Q: What does r2SCAN give for Rh3Si2Sm [P6/mmm, hexagonal]?
A: The interband ε2 at 3 eV is 11 and the interband ε2 at 5 eV is 6.6.

Q: What does r2SCAN+rVV10 give for C17H14Cl2N2O2 [P-1, triclinic]?
A: The effective electron mass at 5° to the [10−1] direction is 1.4 m₀, the electron mass 23° off the a-axis is 4.1 m₀ and the electron effective mass m* along a direction tilted 3° from the reciprocal axis b* is 46 m₀.